Computed values

Crystal, Space group, Case, Method, Remark, Result
AlN (aluminum nitride), -, "Ru(Al) center, charge +2, spin 1/2, about Cs symmetry, nucleus: Al with 4 N at 1.85 to 2.01 Å, 3.03 Å from the atom with the most spin", r2SCAN on HSE06 geometries, the isotropic part lacks core polarization, isotropic hyperfine parameter a for ²⁷Al 20.9 MHz; b(²⁷Al) = (A_∥ − A_iso)/2 3.28 MHz
clean copper (110) surface, -, "ordered monolayer of the thiol C6H6S (R-SH → RS* + ½ H2, R = phenyl), molecular coverage 3.19 nm⁻², 2 per periodic cell", rev-vdW-DF2, "this kind of calculation missed its lab check; without the metal adatoms that real thiolates bind; a ring has leant over, and binds through its carbons", "z_max(molecules) − z_max(uncoated surface), excluding H atoms 3.9 Å"
reaction NH3* → NH2* + H* on Ru/Si-terminated CsCl-type RuSi(110) precovered with 10.3 Si per nm², -, periodic surface cell of 0.97 square nanometres, r2SCAN+rVV10//rev-vdW-DF2, not checked against measurements, reaction energy for separately adsorbed reactants and products -0.44 eV
a 3-atom In cluster on bare β-Si3N4(0001), -, lowest flat-lying form, r2SCAN+rVV10, "the surface is metastable, as it has a lower form", "shortest In-In bond length in the cluster 2.89 Å; closest contact with a surface N atom 2.29 Å; net atomic charge summed over the cluster, Bader method 1.53 e; net Hirshfeld spin moment of the cluster 0.4 μ_B; E_adh (vs. isolated cluster at its as-adsorbed geometry, positive if bound) 6.51 eV"
molecular O2 interstitial defect in amorphous GaZnO (Ga/Zn = 5/1), -, "at the edge of a void, where it stays an S = 1 O2 molecule at net charge 0, neither O attached to a metal atom", DD-PBE0, "a learned potential made the glass; not checked against measurements, and a related check on crystals missed; one site in one model", correlation energy U 0.38 eV
monoclinic hafnium oxide, "P2_1/c, monoclinic", "S(O)–Lu(Hf), charge 0, spin 1/2, on the O site with 3 Hf at a mean 2.08 Å, about C1 symmetry, nucleus: O with 3 Hf at 2.08 to 2.15 Å, 2.57 Å from the atom with the most spin", HSE, this charge is never the stable one, N_p↑ − N_p↓ in the atom's PAW sphere 0.023 electrons
pre-reactive complex in the gas-phase reaction of RuF5 with (CH3)2NNH2 forming Ru(CH3N(CH3)NH)F4 and HF, -, spin-3/2 state, ωB97X-D3(BJ), spin-contaminated, H–F separation for the bond created by the reaction 1.63 Å; hydrogen-fluorine bond order from Mayer analysis for the bond that the reaction forms 0.13
gas-phase dissociative ionization e⁻ + Co(iPr-amd)2 → Co(iPr-amd)⁺ + iPr-amd + 2 e⁻, -, "iPr-amd: N,N'-diisopropylacetamidinato", PBE0-D3(BJ)//ωB97X-D3(BJ), not checked against measurements, 0 K thermochemical threshold energy 9.93 eV
Ga-Zn-O in the amorphous phase (Ga:Zn at. ratio 2:1), -, "O atom (bonded to 2 Ga and 1 Zn; 3.36 Å from the defect) (the lower in coupling of 2 such) at an O vacancy with two H 3.4 and 5.8 Å away (charge +2; as one H on metal and a hydroxyl; the missing O was bonded to 2 Ga and 1 Zn; the metals nearest to the vacant site are Ga at 1.7 Å, Ga at 2.0 Å, Zn at 2.2 Å, Ga at 3.3 Å and Zn at 3.4 Å)", r²SCAN, such values missed their lab check; a learned potential made the glass; includes a lasting rearrangement of the glass, C_Q(¹⁷O) 4.48 MHz; asymmetry parameter of the nuclear quadrupole interaction 0.08
two-Si-coordinated N dangling bond with extra H near the interface of Si3N4 and the polar faces of GaN, -, "1.8 Å into amorphous Si3N4 from interface 2 (N face, (000-1), of GaN)", HSE, one site in one model; a lower structure may be missing; a form with H as a separate proton is probably lower; not checked against measurements, "binding energy of H relative to a free H atom (positive if bound), charge state 0 before and after binding 4.75 eV; E_b vs. free H atom (E_F = E_V of GaN, positive when bound) 4.75 eV"
α-cristobalite SiO2(101) with 4.9 single silanols per nm², -, "reaction O-H* + Ni(EtCp)2 → O-Ni(EtCp)* + EtCpH (first ligand exchange), 1.63 nm² cell", ωB97M-V//r2SCAN+rVV10, r2SCAN+rVV10 missed its lab check on barriers; a higher saddle may lie on the way, transition-state energy relative to the adsorbed state 1.07 eV; transition state energy with respect to the isolated reactants 0.21 eV; reverse barrier from the adsorbed products 0.72 eV; overall energy barrier including desorption (largest rise from any state to a later one) 1.07 eV
ordered Mg0.75Cd0.25Te, "P-43m, cubic", "Si(i) center, ordered phase of the alloy", r2SCAN+rVV10 with HSE06 band edges, "a lower state may be missing; the guest may have taken a host atom's site; spin-orbit coupling matters here, and is left out; an unsure finite-size correction; the host's gap may be too narrow", (2+/4+) transition level above the valence band 0.30 eV; (2+/4+) transition level below the conduction band 2.45 eV
wurtzite GaN, P63mc, "Ca on Ga's site next to S on N's site, in its lowest form at each charge", DD-r2SCAN, not checked against measurements, (0/+) donor level above the valence band 0.59 eV; linear pressure coefficient of ε(+1/0) − E_VBM -3 meV/GPa; pressure derivative of the (+1/0) level depth below the conduction-band minimum 40 meV/GPa
hydroxylated (0001) surface of hexagonal La2O3 with 10.0 OH groups per nm², -, "surface O atom (bonded to 3 La, and to Al of the adsorbate; 0.7 Å below the adsorbate-free surface's top heavy atom) beside the adsorbed product of the step O-H* + AlEt3 → O-AlEt2* + C2H6, coverage 0.83 × 10¹⁴ cm⁻²", r2SCAN on r2SCAN+rVV10 geometries, "one of several forms of this termination; the surface is metastable, as it has a lower form; the product may have lower forms; a little less sure, as it converged slowly", "Bader charge on O in the core-hole state, including the charge of the hole -0.90 e"
zinc-blende Si0.5Ge0.5, "F-43m, cubic", "Ag(Si) center, an ordered alloy, charge -2, spin 1/2, about C1 symmetry, nucleus: Ge with 3 Si at 2.37 to 2.39 Å and 1 Ag at 2.49 Å, with the most spin", HSE, the isotropic part lacks core polarization, "⁷³Ge hyperfine principal value A_1 (ordered by increasing magnitude) -75.8 MHz; principal HFCC A(⁷³Ge), intermediate in magnitude -76.3 MHz; ⁷³Ge A-tensor eigenvalue of largest magnitude -119 MHz"
4H-SiC, P63mc, "B on C's site next to Si on C's site, in its lowest form at each charge", HSE, not checked against measurements, "lowest of the three principal elastic dipole components, charge -1, Fermi level pinned to the VBM (positive = lattice dilation) 27.5 eV; intermediate principal value of the force dipole tensor (elastic dipole, positive for dilation of the crystal) in the -1 charge state, E_F at the valence band top 28.9 eV; maximum principal elastic dipole, charge -1, E_F − E_VBM = 0 (positive for expansion) 33.4 eV"
Ge(100)-(2×1) surface with one OH and one H per dimer (all OH on the same side of the dimer row), -, "etch step (*Ge)2(*GeH)Ge(OH) + HCl(g) → (*Ge)(*GeH)GeCl(OH) + *GeH (HCl breaking the Ge-Ge back bond), reactive Ge, pre-reaction bond lengths O 1.80, Ge 2.44, Ge 2.45, Ge 2.52 Å, 2.45 Å bond broken, 1.28 nm² supercell", r2SCAN+rVV10, -, bond length d_Ge–Cl in the product for the bond formed in the reaction 2.19 Å; bond length d_Ge–H in the product for the bond formed in the reaction 1.54 Å
vitreous In2O3, -, "one He atom, most stable location in one simulation box, center-to-nearest-atom distance in undisturbed glass: 2.6 Å, shortest contact: He···O 2.62 Å", r2SCAN+rVV10, not checked against measurements; a learned potential made the glass, "solution energy E_sol (gas-phase reference, negative = bound) 0.07 eV; ΔZPE of dissolution 0.04 eV"
"GaN with dual cation substitution by Zn (16.7%) and Si (16.7%) in the layered-hexagonal (h-BN-type) phase, layers held planar", -, "in-plane lattice fixed to that of wurtzite (0001) at 0% biaxial strain, one Ga32Zn8Si8N48 special quasirandom structure", r2SCAN+rVV10, -, effective coordination number around N 3.2; mean bond length at N sites 1.834 Å
low-density amorphous InGaZnO4 (5.24 g/cm³), -, "O atom (neighbours Ga at 1.84 Å (which has 4 O), Zn at 1.91 Å (4 O), Zn at 1.97 Å (5 O), In at 2.63 Å (4 O); H at 2.05 Å; 2.05 Å from the defect) at an O vacancy with one H 3.1 Å away (charge -1; as H on metal; the missing O was bonded to 1 In, 2 Ga and 1 Zn; the metals nearest to the vacant site are Zn at 1.6 Å, In at 2.0 Å, Ga at 2.3 Å, In at 3.2 Å and Ga at 3.4 Å)", r2SCAN ΔSCF, "not checked against measurements; a learned potential made the glass; it may ionize in a larger cell; metals trap two of the electrons, and in HSE06 such forms are almost never as stable as charge +1; without the cell's charged background, about 0.2 eV higher per unit of positive charge", O 1s core-level shift (CLS) from the mean O binding energy in the pristine film -0.47 eV
exchange reaction Co(CH2CHCH2)(CO)3(g) + SiH(CH3)3(g) → CoH(CO)3(g) + Si(CH2CHCH2)(CH3)3(g), -, -, ωB97M-V//ωB97X-D3(BJ), not checked against measurements, "H(products) − H(reactants) at 298 K 55.7 kJ/mol; ΔG_rxn (100 °C, 1 bar) 41.9 kJ/mol; ΔG_rxn (200 °C, 1 bar) 38.4 kJ/mol; ΔG_rxn (300 °C, 1 bar) 34.8 kJ/mol; ΔG_rxn (400 °C, 1 bar) 31.2 kJ/mol"
Al(MeCp)Cl2 adsorbed on Al-terminated D023-ZrAl3(110), -, -, rev-vdW-DF2, this method missed its lab check, "adsorption energy E_ads (negative = bound) -2.39 eV; reaction energy to form it from solid aluminum and gaseous CH4, HCl and H2 1.71 eV"
amorphous In-Ga-Zn-O (In:Ga:Zn = 1:3:6), -, "O atom (bonded to 4 Zn; 3.28 Å from the defect) at an O vacancy with one H 2.4 Å away (charge -1; as H on metal; the missing O was bonded to 2 In, 1 Ga and 1 Zn; the metals nearest to the vacant site are In at 1.7 Å, Ga at 1.9 Å, Zn at 2.3 Å, In at 2.6 Å and Zn at 3.4 Å)", HSE06 on r2SCAN geometries, "such values missed their lab check; a learned potential made the glass; it may ionize in a larger cell; metals trap two of the electrons, and in HSE06 such forms are almost never as stable as charge +1", C_Q(¹⁷O) -1.91 MHz
decomposition of adsorbed Mo(acac)3 to adsorbed Mo(acac)2 and adsorbed acetylacetonate on the molybdenum (110) surface precovered with 9.1 hydrogen atoms per square nanometer, -, "1.75 nm² cell, acac: acetylacetonate", RPBE//rev-vdW-DF2, it binds differently on the clean surface, "ΔΔE_TS (covered − clean, each vs. gas phase) 0.04 eV"